Simulation summary

r2SCAN with spin–orbit coupling gives RaF4 (R-3m) a spin splitting of the valence band of 0.00 meV, a valence-band spin-splitting coefficient α of 0.00 eV Å, a spin-splitting energy ΔE (CB) of 0.00 meV and a k-linear conduction-band spin-splitting coefficient of 0.00 eV Å. r2SCAN with spin–orbit coupling gives ZnK2Po2 (Ibam) a spin splitting of the valence band of 0.00 meV, a valence-band spin-splitting coefficient α of 0.00 eV Å, a spin-splitting energy ΔE (CB) of 0.00 meV and a k-linear conduction-band spin-splitting coefficient of 0.00 eV Å. r2SCAN with spin–orbit coupling predicts that Zn2BO3Cl (R-3c) has a spin splitting of the valence band of 0.00 meV, a valence-band spin-splitting coefficient α of 0.00 eV Å, a spin-splitting energy ΔE (CB) of 0.00 meV and a k-linear conduction-band spin-splitting coefficient of 0.00 eV Å. r2SCAN with spin–orbit coupling predicts that In2SrAs2O7 (R32) has a spin splitting of the valence band of 0.00 meV and a spin-splitting energy ΔE (CB) of 0.00 meV. r2SCAN with spin–orbit coupling predicts that NaCaAlF6·H2O (P2_1/c) has a spin splitting of the valence band of 0.00 meV, a valence-band spin-splitting coefficient α of 0.00 eV Å, a spin-splitting energy ΔE (CB) of 0.00 meV and a k-linear conduction-band spin-splitting coefficient of 0.00 eV Å. r2SCAN with spin–orbit coupling predicts that Ca2BiTaO6 (P21/m) has a spin splitting of the valence band of 0.00 meV, a valence-band spin-splitting coefficient α of 0.00 eV Å, a spin-splitting energy ΔE (CB) of 0.00 meV and a k-linear conduction-band spin-splitting coefficient of 0.00 eV Å. r2SCAN with spin–orbit coupling gives CsRbAuAs (P21/m) a spin splitting of the valence band of 0.00 meV, a valence-band spin-splitting coefficient α of 0.00 eV Å, a spin-splitting energy ΔE (CB) of 0.00 meV and a k-linear conduction-band spin-splitting coefficient of 0.00 eV Å. r2SCAN with spin–orbit coupling predicts that CdCs3Cl5 (I4/mcm) has a spin splitting of the valence band of 0.00 meV, a valence-band spin-splitting coefficient α of 0.00 eV Å, a spin-splitting energy ΔE (CB) of 0.00 meV and a k-linear conduction-band spin-splitting coefficient of 0.00 eV Å. r2SCAN with spin–orbit coupling gives Cd2CaCs2Se4 (C2/m) a spin splitting of the valence band of 0.00 meV, a valence-band spin-splitting coefficient α of 0.00 eV Å, a spin-splitting energy ΔE (CB) of 0.00 meV and a k-linear conduction-band spin-splitting coefficient of 0.00 eV Å. r2SCAN with spin–orbit coupling gives ordered CdTe0.75S0.25 (Pmm2) a spin splitting of the valence band of 0.00 meV, a valence-band spin-splitting coefficient α of 0.11 eV Å, a spin-splitting energy ΔE (CB) of 0.00 meV and a k-linear conduction-band spin-splitting coefficient of 0.05 eV Å. r2SCAN with spin–orbit coupling gives Cs2GeCl4 (I4/mmm) a spin splitting of the valence band of 0.00 meV, a valence-band spin-splitting coefficient α of 0.00 eV Å, a spin-splitting energy ΔE (CB) of 0.00 meV and a k-linear conduction-band spin-splitting coefficient of 0.00 eV Å. r2SCAN with spin–orbit coupling predicts that Mg2ScO2(PO4) (C2/c) has a spin splitting of the valence band of 0.00 meV, a valence-band spin-splitting coefficient α of 0.00 eV Å, a spin-splitting energy ΔE (CB) of 0.00 meV and a k-linear conduction-band spin-splitting coefficient of 0.00 eV Å. r2SCAN with spin–orbit coupling predicts that Rb3LaP2O8 (P-3m1) has a spin splitting of the valence band of 0.00 meV, a valence-band spin-splitting coefficient α of 0.00 eV Å, a spin-splitting energy ΔE (CB) of 0.00 meV and a k-linear conduction-band spin-splitting coefficient of 0.00 eV Å. r2SCAN with spin–orbit coupling predicts that ZnN2F2 (P-3m1) has a spin splitting of the valence band of 0.00 meV, a valence-band spin-splitting coefficient α of 0.00 eV Å, a spin-splitting energy ΔE (CB) of 0.00 meV and a k-linear conduction-band spin-splitting coefficient of 0.00 eV Å. r2SCAN with spin–orbit coupling predicts that La2ZnPdO6 (P21/c) has a spin splitting of the valence band of 0.00 meV, a valence-band spin-splitting coefficient α of 0.00 eV Å, a spin-splitting energy ΔE (CB) of 0.00 meV and a k-linear conduction-band spin-splitting coefficient of 0.00 eV Å. r2SCAN with spin–orbit coupling predicts that rhodium triammine trichloride (P2_1/m) has a spin splitting of the valence band of 0.00 meV, a valence-band spin-splitting coefficient α of 0.00 eV Å, a spin-splitting energy ΔE (CB) of 0.00 meV and a k-linear conduction-band spin-splitting coefficient of 0.00 eV Å. r2SCAN with spin–orbit coupling predicts that CuK2AsCl6 (C2) has a spin splitting of the valence band of 5 meV, a valence-band spin-splitting coefficient α of 0.12 eV Å and a spin-splitting energy ΔE (CB) of 0.00 meV. r2SCAN with spin–orbit coupling predicts that C7H16B9N (Cc) has a spin splitting of the valence band of 0.00 meV and a spin-splitting energy ΔE (CB) of 0.00 meV. r2SCAN with spin–orbit coupling predicts that C11H12N4 (C2/c) has a spin splitting of the valence band of 0.00 meV, a valence-band spin-splitting coefficient α of 0.00 eV Å, a spin-splitting energy ΔE (CB) of 0.00 meV and a k-linear conduction-band spin-splitting coefficient of 0.00 eV Å. r2SCAN with spin–orbit coupling predicts that RbH3S2O8 (P2_1/c) has a spin splitting of the valence band of 0.00 meV, a valence-band spin-splitting coefficient α of 0.00 eV Å, a spin-splitting energy ΔE (CB) of 0.00 meV and a k-linear conduction-band spin-splitting coefficient of 0.00 eV Å. r2SCAN with spin–orbit coupling gives NbLaSr2N4 (Pmn2_1) a spin splitting of the valence band of 14 meV, a valence-band spin-splitting coefficient α of 0.20 eV Å and a spin-splitting energy ΔE (CB) of 0.00 meV. r2SCAN with spin–orbit coupling predicts that RuBa2OF6 (Cc) has a spin splitting of the valence band of 16 meV and a spin-splitting energy ΔE (CB) of 43 meV. r2SCAN with spin–orbit coupling predicts that C3H6S4 (P2_1/c) has a spin splitting of the valence band of 0.00 meV, a valence-band spin-splitting coefficient α of 0.00 eV Å, a spin-splitting energy ΔE (CB) of 0.00 meV and a k-linear conduction-band spin-splitting coefficient of 0.00 eV Å. r2SCAN with spin–orbit coupling predicts that SrSnP2O8 (P-3) has a spin splitting of the valence band of 0.00 meV, a valence-band spin-splitting coefficient α of 0.00 eV Å, a spin-splitting energy ΔE (CB) of 0.00 meV and a k-linear conduction-band spin-splitting coefficient of 0.00 eV Å.